Simulation summary

* clean (-111)-oriented monoclinic ZrO$_2$ surface, surface Zr atom (bonded to 6 O and H, and to C of the adsorbate; 1.5 Å below the adsorbate-free surface's top heavy atom) beside intact adsorbed Zr(NEtMe)4, adsorbed at a surface density of 0.75 × 10¹⁴ per cm²: r²SCAN on r²SCAN+rVV10 geometries (remark: less sure, as electrons probably drifted into a level that the hole pulls down) Bader atomic charge q(Zr) in the core-hole final state, hole charge counted 2.63 e